At the r²SCAN+rVV10 level, Sc₃InS₆ in C2/c, #15 shows an Eb (hydrogenic acceptor) of 40.3 meV, an effective Bohr radius of a hydrogenic acceptor of 8.6 Å, a hydrogenic donor ionization energy ED of 37.1 meV, a hydrogenic donor radius of 9.3 Å and a static dielectric constant for point-charge screening of 19.7.
At the r²SCAN level, Bi₃InS₆ in R3m, #160 shows an Eb (hydrogenic acceptor) of 18.0 meV, an effective Bohr radius of a hydrogenic acceptor of 10.8 Å, a hydrogenic donor ionization energy ED of 6.6 meV, a hydrogenic donor radius of 32.5 Å and a static dielectric constant for point-charge screening of 37.0.